Relaxed structures from a DFT study of interstitial H in amorphous In-Sn oxide (In:Sn = 1:1)

They can include metastable forms and reference structures, such as a clean host or a free molecule. Learned potentials proposed many of the starting structures, and made any amorphous part.

A periodic cell (HIn28O98Sn28, charge +1), relaxed in r2SCAN:
155
Lattice="12.5843 0 0 0 12.5843 0 0 0 12.5843" pbc="T T T"
Sn 2.787 5.151 0.14
O 10.13 11.599 0.095
O 7.049 4.546 0.237
Sn 10.526 7.388 0.201
O 8.58 1.843 0.309
In 11.944 10.482 0.335
In 9.053 4.041 0.779
Sn 10.431 0.854 0.944
O 11.762 3.197 0.936
O 1.341 10.607 0.876
O 2.11 3.386 0.967
In 8.595 10.548 1.02
O 5.129 2.852 1.1
O 6.512 7.353 1.129
Sn 6.631 1.385 1.186
In 4.459 7.81 1.165
O 12.29 0.151 1.279
O 1.251 5.844 1.278
O 9.172 8.496 1.327
O 9.919 5.866 1.379
O 11.861 8.351 1.492
O 4.687 10.932 1.482
O 7.363 12.161 1.567
O 2.434 0.311 1.657
O 4.231 5.594 1.768
In 3.435 2.06 1.862
Sn 6.059 4.476 2.013
Sn 0.523 4.063 2.184
O 2.887 8.67 2.162
Sn 2.848 10.698 2.153
In 1.013 7.634 2.431
O 7.121 9.698 2.356
O 7.244 2.826 2.531
O 9.8 3.6 2.665
Sn 7.757 7.797 2.708
O 10.13 10.764 2.663
O 9.729 0.903 2.795
O 5.466 0.76 2.941
O 7.38 5.721 3.024
Sn 6.184 11.341 3.04
In 0.693 0.27 3.109
O 12.127 5.369 3.332
In 10.714 8.912 3.287
Sn 10.165 5.395 3.435
O 0.545 2.343 3.462
O 2.214 4.271 3.545
O 9.556 7.287 3.734
O 2.092 11.389 3.834
O 3.254 1.878 3.93
O 5.135 4.13 3.902
Sn 3.588 5.657 3.901
O 0.094 9.114 3.909
In 8.68 2.519 4.069
O 1.946 6.853 4.08
O 4.916 7.085 4.082
O 4.754 10.427 4.178
Sn 9.886 12.025 4.213
O 7.719 11.722 4.442
Sn 5.122 2.047 4.599
O 7.233 8.116 4.627
O 11.95 12.541 4.682
Sn 1.825 2.872 4.935
O 9.206 4.459 5.021
In 6.63 6.107 4.978
O 10.471 10.289 5.338
O 9.517 1.08 5.381
O 6.919 1.919 5.408
In 5.423 8.855 5.449
O 11.816 6.867 5.515
In 3.221 11.171 5.62
O 4.623 0.24 5.737
Sn 1.146 6.243 5.826
Sn 12.536 9.532 5.827
O 0.712 4.194 5.933
O 3.126 5.546 5.974
O 1.9 1.294 6.253
O 1.103 11.092 6.316
In 6.815 12.391 6.27
O 4.328 2.834 6.424
O 6.82 4.705 6.438
O 1.316 8.178 6.474
Sn 0.14 0.293 6.586
O 8.968 6.867 6.771
O 5.828 7.145 6.789
O 3.758 9.428 6.787
O 6.202 10.457 6.838
O 11.708 2.107 6.996
Sn 8.765 4.784 6.989
Sn 9.752 1.256 7.35
Sn 10.923 6.915 7.251
In 9.727 10.472 7.34
O 11.336 8.947 7.438
Sn 3.824 1.174 7.478
O 10.708 4.867 7.451
O 11.08 12.185 7.473
O 8.512 2.857 7.58
In 6.352 3.009 7.566
In 4.441 5.736 7.573
O 8.47 12.215 7.573
Sn 12.467 3.822 7.776
O 0.485 5.883 7.94
O 5.898 1.006 7.982
O 3.431 11.842 7.988
In 7.404 7.535 8.186
In 2.128 8.508 8.311
Sn 4.94 10.227 8.376
O 1.614 3.057 8.528
O 8.447 9.314 8.489
O 0.743 0.41 8.711
H 1.047 1.343 8.825
O 5.254 4.32 8.821
O 0.675 10.114 8.788
O 8.141 5.555 8.892
O 3.258 6.812 8.873
O 5.876 8.6 9.194
O 10.212 1.551 9.268
O 10.933 7.151 9.265
O 3.855 1.709 9.471
O 3.391 9.619 9.616
O 10.388 10.692 9.57
O 11.828 4.229 9.708
Sn 11.745 9.126 9.69
In 2.048 11.392 9.667
In 8.093 10.811 9.919
O 5.816 11.308 9.908
In 11.424 12.516 9.889
O 0.842 7.896 10.025
In 5.93 0.889 10.133
Sn 0.251 6.038 10.066
O 7.068 2.716 10.28
Sn 2.611 3.085 10.253
In 9.709 5.599 10.251
In 4.296 7.743 10.435
O 8.017 0.197 10.513
Sn 8.919 1.948 10.799
In 6.056 4.483 10.838
O 6.07 6.564 10.862
O 1.493 4.757 11.061
O 0.204 11.559 11.132
O 1.249 1.933 11.218
O 9.629 3.801 11.318
O 3.097 11.953 11.345
O 3.984 4.051 11.4
In 12.095 3.201 11.523
O 8.876 7.074 11.531
O 10.891 1.378 11.608
O 11.472 6.003 11.602
O 11.209 8.972 11.625
O 7.765 9.833 11.74
Sn 7.09 7.958 11.878
In 4.934 11.113 11.949
O 5.163 8.98 12.027
O 3.337 6.963 12.147
O 5.612 0.569 12.193
In 1.442 0.144 12.412

A periodic cell (HIn28O98Sn28, charge +1), relaxed in HSE06:
155
Lattice="12.5843 0 0 0 12.5843 0 0 0 12.5843" pbc="T T T"
Sn 2.793 5.159 0.133
O 10.119 11.566 0.13
Sn 10.522 7.386 0.205
O 8.559 1.823 0.31
O 7.014 4.536 0.251
In 11.941 10.482 0.296
In 9.018 4.049 0.751
Sn 10.393 0.818 0.943
O 11.799 3.26 0.923
O 1.306 10.627 0.894
O 2.135 3.416 0.98
In 8.577 10.53 1.043
O 5.114 2.822 1.119
O 6.5 7.382 1.136
In 4.447 7.81 1.147
Sn 6.611 1.368 1.194
O 12.265 0.173 1.278
O 1.278 5.86 1.287
O 9.157 8.484 1.323
O 9.9 5.86 1.357
O 11.853 8.329 1.505
O 4.663 10.937 1.482
O 2.412 0.325 1.647
O 7.345 12.149 1.569
O 4.234 5.593 1.775
In 3.41 2.065 1.877
Sn 6.04 4.452 2.025
O 2.874 8.679 2.133
Sn 2.83 10.703 2.135
Sn 0.54 4.086 2.174
In 1.013 7.631 2.446
O 7.12 9.696 2.376
O 7.216 2.801 2.542
O 9.751 3.599 2.623
Sn 7.753 7.79 2.708
O 10.089 10.741 2.707
O 9.727 0.884 2.795
O 5.465 0.74 2.958
O 7.346 5.722 3.017
Sn 6.185 11.338 3.05
In 0.674 0.269 3.095
O 12.107 5.354 3.312
In 10.715 8.901 3.286
O 0.56 2.345 3.435
Sn 10.155 5.376 3.397
O 2.202 4.277 3.564
O 9.558 7.27 3.703
O 2.1 11.397 3.816
O 3.255 1.895 3.936
O 5.114 4.114 3.896
Sn 3.583 5.648 3.908
O 0.074 9.093 3.936
In 8.68 2.514 4.053
O 1.94 6.84 4.09
O 4.896 7.071 4.117
O 4.776 10.426 4.189
Sn 9.879 12.024 4.23
O 7.714 11.732 4.446
Sn 5.116 2.032 4.6
O 7.221 8.103 4.614
O 11.954 12.563 4.682
Sn 1.8 2.862 4.923
O 9.251 4.441 5.001
In 6.612 6.113 4.968
O 9.531 1.096 5.372
O 6.909 1.911 5.401
O 10.488 10.324 5.371
O 11.855 6.861 5.548
In 5.435 8.862 5.458
In 3.226 11.169 5.603
O 4.612 0.235 5.747
Sn 12.544 9.522 5.845
Sn 1.17 6.244 5.852
O 0.746 4.194 5.957
O 3.14 5.562 5.988
O 1.887 1.308 6.248
O 1.096 11.094 6.304
In 6.821 12.393 6.27
O 4.35 2.815 6.428
O 6.865 4.708 6.397
O 1.327 8.178 6.502
Sn 0.143 0.297 6.578
O 8.997 6.871 6.752
O 5.85 7.148 6.793
O 3.772 9.452 6.776
O 6.2 10.473 6.846
O 11.712 2.112 7.012
Sn 8.793 4.794 6.961
Sn 9.759 1.275 7.343
Sn 10.933 6.915 7.253
O 11.347 8.946 7.436
In 9.745 10.494 7.357
Sn 3.848 1.171 7.486
In 6.363 3.021 7.521
O 10.725 4.874 7.452
O 8.494 12.237 7.531
O 11.094 12.208 7.49
O 8.524 2.874 7.561
In 4.455 5.763 7.58
Sn 12.474 3.824 7.785
O 5.909 1.026 7.985
O 0.505 5.86 7.968
O 3.442 11.856 8.006
In 7.43 7.55 8.167
In 2.127 8.503 8.337
Sn 4.943 10.228 8.373
O 8.443 9.342 8.478
O 1.588 3.041 8.561
O 0.753 0.409 8.705
H 1.052 1.342 8.81
O 5.313 4.349 8.791
O 0.685 10.102 8.82
O 8.185 5.59 8.86
O 3.29 6.836 8.876
O 5.887 8.603 9.174
O 10.194 1.533 9.274
O 10.935 7.156 9.253
O 3.856 1.731 9.464
O 3.4 9.622 9.602
O 10.405 10.674 9.57
O 11.831 4.218 9.722
Sn 11.749 9.107 9.688
In 2.056 11.398 9.655
In 11.424 12.509 9.85
In 8.081 10.791 9.939
O 5.808 11.306 9.911
O 0.83 7.874 10.017
In 5.948 0.885 10.127
Sn 0.246 6.022 10.074
O 7.065 2.707 10.316
Sn 2.597 3.077 10.265
In 9.705 5.606 10.255
In 4.33 7.755 10.429
O 8.025 0.185 10.485
Sn 8.911 1.937 10.808
In 6.04 4.477 10.833
O 6.085 6.563 10.872
O 1.507 4.772 11.059
O 0.181 11.59 11.132
O 1.252 1.946 11.247
O 9.599 3.801 11.31
O 3.975 4.051 11.386
O 3.066 11.932 11.353
In 12.082 3.181 11.525
O 8.877 7.075 11.537
O 10.861 1.38 11.629
O 11.457 6.022 11.586
O 11.229 8.957 11.624
O 7.777 9.809 11.746
Sn 7.096 7.948 11.894
In 4.911 11.12 11.949
O 5.167 8.989 12.023
O 3.37 6.95 12.132
O 5.629 0.551 12.182
In 1.422 0.147 12.412

A periodic cell (HIn28O98Sn28, charge -1), relaxed in r2SCAN:
155
Lattice="12.5843 0 0 0 12.5843 0 0 0 12.5843" pbc="T T T"
O 9.999 11.681 0.036
O 8.542 1.862 0.237
O 6.966 4.478 0.206
Sn 2.808 5.132 0.161
Sn 10.455 7.341 0.172
In 11.743 10.519 0.588
In 8.985 4.025 0.659
Sn 10.391 0.9 0.884
O 11.753 3.173 0.904
In 8.503 10.524 0.933
O 2.144 3.341 0.995
O 8.812 8.337 1.026
O 5.003 2.821 1.135
O 6.413 7.246 1.118
In 4.439 7.818 1.098
Sn 6.537 1.389 1.158
O 12.229 0.094 1.282
O 9.895 5.776 1.291
O 1.261 5.857 1.269
O 1.049 10.123 1.331
O 4.595 10.965 1.464
O 7.251 12.144 1.484
O 2.3 0.168 1.647
O 11.603 8.175 1.63
O 4.185 5.555 1.761
In 3.353 1.926 1.98
Sn 5.994 4.432 1.998
Sn 0.543 4.04 2.137
O 2.992 8.654 2.225
Sn 2.771 10.668 2.18
In 0.989 7.831 2.257
O 7.048 9.683 2.327
O 10.079 10.555 2.45
O 7.165 2.771 2.524
O 9.69 3.535 2.556
O 9.703 0.803 2.732
Sn 7.651 7.752 2.679
O 5.329 0.771 2.905
O 7.311 5.654 3.009
Sn 6.088 11.343 2.98
In 0.513 0.108 3.219
O 0.535 2.231 3.3
O 12.084 5.21 3.319
Sn 10.145 5.32 3.339
O 2.15 4.178 3.585
O 9.447 7.199 3.591
In 10.627 8.858 3.55
Sn 3.478 5.636 3.842
O 5.082 4.136 3.905
O 1.844 6.827 3.897
O 0.049 8.975 3.933
O 2.067 11.32 3.916
In 8.69 2.447 4.032
O 3.209 1.832 4.065
O 4.823 7.052 4.059
Sn 9.728 11.857 4.082
O 4.726 10.425 4.174
O 7.585 11.85 4.303
O 11.812 11.608 4.452
Sn 5.142 2.108 4.627
O 7.143 8.053 4.597
Sn 1.628 2.741 4.945
In 6.488 6.046 4.947
O 9.404 4.361 4.984
O 9.699 10.143 5.136
H 0.361 1.079 5.249
O 9.688 1.026 5.265
O 6.994 1.897 5.327
O 11.712 6.701 5.432
In 5.363 8.811 5.439
Sn 0.163 9.93 5.628
In 3.344 11.257 5.647
Sn 1.075 6.356 5.677
O 4.699 0.314 5.758
O 0.68 4.244 5.904
O 3.035 5.662 5.921
In 6.855 12.413 6.236
O 6.992 4.668 6.325
O 1.297 8.304 6.344
O 1.322 11.318 6.444
O 4.598 2.932 6.483
O 2.141 1.599 6.652
O 9.024 6.964 6.707
O 5.758 7.06 6.776
O 3.753 9.447 6.772
O 6.172 10.495 6.781
Sn 8.902 4.866 6.882
Sn 0.404 0.503 7.003
O 11.393 9.174 6.971
O 11.788 2.239 7.222
Sn 10.989 7.157 7.187
In 9.752 10.492 7.229
Sn 9.862 1.26 7.254
O 11.187 12.225 7.28
Sn 3.967 1.28 7.526
O 8.671 2.905 7.503
O 8.532 12.249 7.494
In 6.521 3.095 7.628
O 10.741 5.074 7.618
In 4.285 5.677 7.569
Sn 12.556 4.013 7.785
O 0.481 6.128 7.931
O 6.013 1.066 7.999
O 3.559 11.909 8.024
In 7.407 7.545 8.111
In 2.075 8.498 8.246
O 8.434 9.362 8.407
Sn 4.942 10.254 8.352
O 1.845 3.689 8.532
O 5.325 4.409 8.795
O 8.177 5.583 8.792
O 0.649 10.079 8.782
O 3.203 6.829 8.9
O 0.76 0.376 8.969
O 5.853 8.6 9.095
O 10.172 1.426 9.23
O 10.94 7.483 9.174
O 3.9 1.757 9.517
O 10.427 10.722 9.52
O 3.372 9.624 9.561
In 2.069 11.403 9.615
O 11.908 4.325 9.706
In 8.125 10.835 9.849
Sn 11.809 9.231 9.91
O 5.795 11.321 9.905
In 11.483 12.514 9.946
In 9.84 5.62 10.046
In 5.948 0.902 10.128
Sn 0.408 6.102 10.089
O 7.087 2.76 10.189
Sn 2.605 3.116 10.24
O 0.909 7.974 10.184
In 4.339 7.777 10.407
O 7.984 0.202 10.514
Sn 8.925 1.954 10.717
In 6.055 4.538 10.8
O 6.113 6.619 10.869
O 1.24 2.005 11.238
O 9.651 3.818 11.207
O 1.47 4.761 11.167
O 0.124 11.424 11.296
O 3.991 4.088 11.372
O 8.907 6.971 11.396
O 2.971 11.841 11.43
In 12.075 3.275 11.499
O 11.487 6.086 11.49
O 10.921 1.414 11.572
O 7.745 9.831 11.634
O 11.124 9.03 11.769
In 4.894 11.114 11.927
Sn 7.211 7.924 11.955
O 5.178 9.005 12.019
O 3.346 6.946 12.105
O 5.527 0.593 12.158
In 1.333 0.216 12.363

A periodic cell (HIn28O98Sn28, charge -1), relaxed in HSE06:
155
Lattice="12.5843 0 0 0 12.5843 0 0 0 12.5843" pbc="T T T"
O 9.945 11.631 0.022
O 8.512 1.852 0.227
O 6.964 4.505 0.219
Sn 2.839 5.083 0.159
Sn 10.434 7.361 0.172
In 8.988 4.035 0.644
In 11.679 10.471 0.626
Sn 10.3 0.831 0.855
O 11.777 3.285 0.895
In 8.45 10.507 0.936
O 2.173 3.344 1.034
O 8.782 8.331 1.029
O 1.114 10.574 1.048
Sn 6.536 1.386 1.148
O 5.022 2.814 1.129
O 6.343 7.322 1.142
In 4.338 7.824 1.085
O 12.138 0.142 1.293
O 1.302 5.804 1.27
O 9.863 5.806 1.279
O 4.537 10.929 1.482
O 7.21 12.134 1.47
O 11.64 8.245 1.592
O 2.279 0.226 1.733
O 4.187 5.541 1.782
In 3.377 1.922 1.967
Sn 5.997 4.429 2.001
O 2.756 8.619 2.093
Sn 0.558 4.033 2.151
Sn 2.717 10.631 2.189
In 0.844 7.522 2.422
O 7.058 9.705 2.36
O 10.066 10.571 2.427
O 7.169 2.774 2.509
O 9.687 3.576 2.549
O 9.628 0.81 2.703
Sn 7.63 7.765 2.671
O 5.329 0.775 2.899
O 7.295 5.681 2.996
Sn 6.068 11.353 2.979
In 0.502 0.133 3.188
O 12.091 5.385 3.177
Sn 10.146 5.358 3.309
O 0.499 2.271 3.361
O 2.122 4.209 3.628
O 9.464 7.24 3.558
In 10.584 8.935 3.591
O 5.091 4.116 3.896
Sn 3.513 5.599 3.887
O 0.018 8.946 3.924
O 2.026 11.241 3.929
In 8.691 2.481 4.018
O 1.904 6.811 4.032
O 3.221 1.879 4.053
O 4.823 7.035 4.101
Sn 9.718 11.904 4.073
O 4.731 10.414 4.17
O 7.561 11.884 4.286
O 11.804 11.599 4.393
Sn 5.144 2.093 4.619
O 7.146 8.061 4.58
In 6.519 6.07 4.945
Sn 1.648 2.749 4.964
O 9.436 4.412 4.967
O 9.645 10.205 5.117
H 0.354 1.046 5.241
O 9.713 1.075 5.234
O 6.994 1.919 5.311
In 5.394 8.832 5.45
O 11.819 6.646 5.518
Sn 0.227 9.903 5.606
In 3.353 11.245 5.643
O 4.7 0.304 5.74
Sn 1.163 6.311 5.823
O 0.73 4.223 5.974
O 3.111 5.611 5.984
In 6.858 12.415 6.223
O 7.037 4.7 6.31
O 1.317 8.284 6.41
O 1.325 11.31 6.435
O 4.615 2.904 6.469
O 2.159 1.571 6.621
O 9.068 6.986 6.681
O 5.825 7.095 6.777
O 3.786 9.456 6.757
O 6.178 10.51 6.785
Sn 8.943 4.896 6.879
O 11.383 9.196 6.859
Sn 0.406 0.505 6.98
Sn 9.872 1.285 7.231
O 11.788 2.244 7.218
Sn 11.004 7.193 7.187
In 9.776 10.529 7.219
O 11.188 12.251 7.261
O 8.557 12.29 7.423
Sn 3.982 1.272 7.514
O 8.689 2.935 7.474
In 6.537 3.091 7.558
In 4.389 5.738 7.599
O 10.769 5.1 7.652
Sn 12.553 3.99 7.845
O 6.025 1.076 7.982
O 0.569 6.05 8.025
O 3.574 11.909 8.006
In 7.459 7.582 8.104
In 2.072 8.483 8.312
Sn 4.958 10.246 8.349
O 8.434 9.411 8.378
O 1.781 3.526 8.607
O 5.409 4.421 8.771
O 8.238 5.648 8.768
O 0.667 10.056 8.791
O 0.751 0.361 8.938
O 3.263 6.851 8.899
O 10.982 7.547 9.146
O 5.876 8.598 9.094
O 10.162 1.433 9.217
O 3.921 1.733 9.499
O 3.387 9.632 9.542
O 10.431 10.719 9.486
In 2.081 11.421 9.568
O 11.895 4.302 9.768
In 8.147 10.808 9.884
O 5.79 11.311 9.906
In 11.469 12.522 9.906
Sn 11.841 9.272 9.958
In 5.965 0.879 10.112
In 9.853 5.627 10.063
Sn 0.415 6.077 10.143
O 7.075 2.735 10.224
O 0.911 7.952 10.215
Sn 2.587 2.999 10.291
In 4.365 7.787 10.412
O 8.005 0.191 10.478
Sn 8.918 1.96 10.706
In 6.041 4.51 10.806
O 6.105 6.598 10.892
O 9.585 3.83 11.201
O 1.472 4.717 11.191
O 0.022 11.368 11.23
O 1.266 1.888 11.323
O 3.982 4.024 11.359
O 8.894 6.982 11.401
O 2.957 11.835 11.387
In 12.151 3.187 11.52
O 11.466 6.14 11.478
O 10.871 1.421 11.584
O 7.705 9.794 11.641
O 11.069 9.038 11.766
In 4.853 11.114 11.925
Sn 7.191 7.892 11.976
O 5.111 9.013 12.026
O 5.537 0.571 12.148
O 3.376 6.873 12.078
In 1.3 12.565 12.45

A periodic cell (HIn28O98Sn28, charge +1), relaxed in r2SCAN:
155
Lattice="12.5843 0 0 0 12.5843 0 0 0 12.5843" pbc="T T T"
Sn 2.724 5.183 0.139
O 10.166 11.624 0.111
O 6.988 4.545 0.201
Sn 10.503 7.348 0.18
O 8.576 1.825 0.277
In 11.978 10.507 0.345
In 8.954 3.987 0.787
Sn 10.504 0.884 0.949
O 11.842 3.129 0.985
O 2.101 3.393 0.986
In 8.629 10.544 1.016
O 5.112 2.837 1.091
O 6.537 7.346 1.086
In 4.512 7.817 1.127
Sn 6.629 1.371 1.171
O 1.232 10.12 1.204
O 12.354 0.114 1.304
O 9.887 5.796 1.323
O 1.245 5.878 1.329
O 9.121 8.461 1.267
O 11.786 8.223 1.492
O 4.698 10.985 1.489
O 7.358 12.135 1.511
O 2.408 0.224 1.599
O 4.223 5.61 1.732
In 3.415 2.011 1.808
Sn 6.014 4.476 1.994
Sn 2.869 10.713 2.186
Sn 0.559 4.055 2.28
In 1.119 7.901 2.256
O 3.111 8.69 2.295
O 7.276 2.858 2.445
O 7.124 9.685 2.357
O 9.81 3.535 2.629
Sn 7.744 7.779 2.704
O 10.122 10.72 2.666
O 9.757 0.869 2.779
O 5.532 0.765 2.925
O 7.354 5.709 2.979
Sn 6.219 11.346 3.036
In 0.713 0.301 3.185
In 10.723 8.856 3.252
Sn 10.137 5.352 3.36
O 12.088 5.26 3.468
O 0.659 2.351 3.558
O 2.275 4.285 3.572
O 9.547 7.244 3.678
O 3.295 1.834 3.842
Sn 3.548 5.763 3.83
O 0.111 9.223 3.796
O 5.159 4.182 3.903
O 2.144 11.437 3.885
In 8.663 2.482 4.037
O 1.863 6.9 3.952
O 4.939 7.11 4.044
O 4.8 10.47 4.211
Sn 9.933 11.998 4.214
O 7.757 11.716 4.434
Sn 5.134 2.084 4.566
O 7.246 8.045 4.639
O 11.966 12.497 4.728
O 9.103 4.481 4.931
In 6.575 6.016 4.948
Sn 2.035 2.903 5.032
O 6.933 1.929 5.341
O 10.46 10.204 5.328
O 9.515 1.067 5.367
In 5.456 8.85 5.427
O 11.821 7.155 5.483
O 4.662 0.312 5.739
Sn 1.114 6.287 5.71
Sn 12.49 9.422 5.729
In 3.255 11.205 5.651
O 0.763 4.235 5.9
O 3.113 5.694 5.91
O 1.919 1.213 6.234
O 3.967 2.911 6.214
In 6.822 12.446 6.235
O 1.38 8.202 6.423
O 1.01 10.982 6.426
O 6.801 4.653 6.481
Sn 0.17 0.292 6.685
O 9.007 6.9 6.777
O 5.82 7.112 6.774
O 3.789 9.434 6.778
O 6.229 10.491 6.825
Sn 8.793 4.819 6.897
O 11.731 2.11 7.019
Sn 9.778 1.244 7.335
O 10.755 4.884 7.266
Sn 10.971 6.929 7.256
In 9.709 10.477 7.309
Sn 3.79 1.266 7.436
O 11.028 12.17 7.398
In 4.388 5.723 7.537
O 11.375 8.975 7.515
O 8.622 2.897 7.561
O 8.434 12.232 7.59
Sn 12.501 3.845 7.721
O 5.858 1.177 7.949
In 6.556 3.131 7.923
O 0.387 6.013 7.866
H 0.638 10.572 7.932
O 3.487 11.882 7.926
In 7.406 7.542 8.15
In 2.188 8.48 8.264
O 1.785 3.446 8.391
Sn 4.96 10.248 8.353
O 8.487 9.313 8.515
O 0.732 0.292 8.703
O 8.128 5.51 8.829
O 0.74 10.142 8.826
O 5.142 4.341 8.865
O 3.261 6.808 8.894
O 5.883 8.619 9.162
O 10.2 1.501 9.27
O 10.872 7.128 9.279
O 3.767 1.691 9.456
O 11.81 4.253 9.635
O 3.378 9.666 9.581
O 10.44 10.754 9.582
In 2.143 11.57 9.648
Sn 11.646 9.108 9.687
O 0.781 7.952 9.945
In 8.116 10.861 9.895
O 5.791 11.343 9.894
In 11.56 12.573 9.878
Sn 0.213 6.073 10.015
In 5.88 0.907 10.108
O 7.058 2.775 10.182
Sn 2.562 3.156 10.168
In 9.661 5.567 10.224
In 4.307 7.783 10.428
O 7.953 0.234 10.501
Sn 8.939 1.928 10.791
O 6.077 6.598 10.842
In 5.962 4.517 10.89
O 1.441 4.822 11.053
O 1.192 2.054 11.165
O 0.273 11.566 11.219
O 9.624 3.789 11.321
O 3.913 4.063 11.403
O 3.071 11.968 11.43
O 8.876 7.066 11.481
O 10.931 1.415 11.614
In 12.04 3.338 11.553
O 11.463 5.958 11.579
O 11.218 8.965 11.638
O 7.795 9.863 11.708
Sn 7.122 7.99 11.858
O 5.187 9.016 12.004
In 4.946 11.145 11.967
O 3.321 6.998 12.14
O 5.592 0.61 12.167
In 1.402 0.343 12.362

A periodic cell (HIn28O98Sn28, charge +1), relaxed in HSE06:
155
Lattice="12.5843 0 0 0 12.5843 0 0 0 12.5843" pbc="T T T"
Sn 2.733 5.192 0.132
O 10.15 11.586 0.139
O 6.958 4.536 0.211
Sn 10.501 7.343 0.187
O 8.546 1.81 0.27
In 11.975 10.508 0.306
In 8.928 3.987 0.764
Sn 10.458 0.838 0.943
O 11.877 3.209 0.977
O 2.126 3.425 0.995
In 8.61 10.522 1.042
O 5.099 2.808 1.107
O 6.521 7.375 1.101
In 4.496 7.819 1.115
Sn 6.608 1.354 1.176
O 1.194 10.17 1.208
O 12.327 0.145 1.302
O 9.864 5.791 1.308
O 1.28 5.894 1.339
O 9.11 8.449 1.267
O 11.784 8.197 1.505
O 4.667 10.987 1.486
O 7.34 12.121 1.506
O 2.386 0.242 1.582
O 4.228 5.609 1.743
In 3.389 2.022 1.815
Sn 5.999 4.453 2.004
O 3.073 8.7 2.247
Sn 2.84 10.723 2.164
Sn 0.58 4.074 2.274
In 1.106 7.872 2.29
O 7.252 2.836 2.447
O 7.128 9.681 2.381
O 9.769 3.532 2.594
Sn 7.743 7.768 2.708
O 10.089 10.7 2.704
O 9.751 0.851 2.775
O 5.538 0.744 2.934
O 7.323 5.708 2.978
Sn 6.22 11.342 3.04
In 0.693 0.309 3.173
Sn 10.138 5.334 3.329
In 10.724 8.847 3.25
O 12.077 5.252 3.439
O 0.687 2.354 3.541
O 2.274 4.288 3.592
O 9.553 7.228 3.652
O 3.305 1.842 3.839
Sn 3.549 5.751 3.841
O 0.095 9.19 3.824
O 5.148 4.166 3.899
O 2.155 11.452 3.868
In 8.661 2.478 4.024
O 1.87 6.887 3.978
O 4.92 7.099 4.08
O 4.825 10.463 4.217
Sn 9.928 11.997 4.228
O 7.758 11.723 4.431
Sn 5.133 2.072 4.562
O 7.238 8.028 4.629
O 11.967 12.514 4.726
O 9.152 4.462 4.918
In 6.561 6.018 4.945
Sn 2.036 2.893 5.031
O 6.93 1.917 5.317
O 9.534 1.082 5.357
In 5.472 8.855 5.433
O 10.476 10.231 5.361
O 11.854 7.138 5.515
In 3.275 11.206 5.629
O 4.665 0.31 5.743
Sn 1.139 6.285 5.742
Sn 12.49 9.408 5.751
O 0.789 4.236 5.919
O 3.128 5.696 5.93
O 1.911 1.22 6.237
O 3.956 2.889 6.199
In 6.83 12.451 6.224
O 0.996 10.975 6.423
O 6.843 4.653 6.454
O 1.382 8.197 6.455
Sn 0.174 0.288 6.677
O 9.037 6.898 6.77
O 5.845 7.116 6.777
O 3.802 9.456 6.762
O 6.226 10.51 6.826
Sn 8.819 4.825 6.871
O 11.74 2.11 7.039
Sn 9.785 1.26 7.327
O 10.767 4.882 7.281
Sn 10.986 6.918 7.267
In 9.725 10.498 7.329
Sn 3.804 1.269 7.432
O 11.038 12.191 7.419
In 4.402 5.763 7.548
O 11.38 8.965 7.521
O 8.454 12.256 7.545
O 8.636 2.911 7.551
Sn 12.507 3.844 7.729
O 5.862 1.213 7.947
In 6.581 3.156 7.929
O 0.389 5.997 7.89
O 3.499 11.896 7.927
H 0.631 10.563 7.952
In 7.432 7.55 8.136
In 2.187 8.484 8.285
Sn 4.963 10.25 8.343
O 1.767 3.448 8.421
O 8.474 9.342 8.501
O 0.736 0.277 8.695
O 8.161 5.535 8.807
O 0.742 10.139 8.841
O 5.194 4.39 8.85
O 3.289 6.84 8.898
O 5.89 8.621 9.137
O 10.19 1.485 9.276
O 10.868 7.129 9.276
O 3.767 1.716 9.44
O 3.387 9.674 9.563
O 10.452 10.728 9.579
In 2.155 11.58 9.623
O 11.821 4.242 9.652
Sn 11.648 9.087 9.686
In 11.554 12.558 9.832
O 0.768 7.934 9.934
In 8.095 10.839 9.916
O 5.782 11.341 9.891
Sn 0.206 6.059 10.026
In 5.895 0.901 10.094
O 7.056 2.773 10.186
Sn 2.55 3.151 10.179
In 9.654 5.575 10.232
In 4.342 7.799 10.423
O 7.961 0.225 10.464
Sn 8.932 1.92 10.793
In 5.951 4.52 10.892
O 6.093 6.605 10.857
O 1.454 4.841 11.055
O 1.196 2.062 11.187
O 0.237 11.596 11.214
O 9.594 3.788 11.311
O 3.908 4.065 11.389
O 3.04 11.954 11.421
O 8.877 7.068 11.492
O 10.897 1.421 11.64
In 12.031 3.321 11.558
O 11.448 5.973 11.569
O 11.235 8.95 11.638
O 7.807 9.838 11.716
Sn 7.129 7.98 11.883
O 5.189 9.029 12.003
In 4.915 11.154 11.965
O 5.607 0.593 12.148
O 3.36 6.983 12.124
In 1.378 0.337 12.356
